Crystal & Symmetry & Case & Method & Result \\
\hline
tetragonal TaTiC2 & P-4m2 & - & PBEsol & formation energy -0.15 eV per atom \\
Mg2Cd & Fm-3m & on the lattice of Mg2Sn & PBEsol & resistivity at 300 K 7.0 μΩ cm \\
trigonal InAuCuSb & P3m1 & - & PET-OMat-S (machine-learned potential) & bulk modulus 79 GPa \\
B2 ScRu & Pm-3m & - & WC & density of states within about 0.4 eV of the Fermi level 0.908 states/eV per atom \\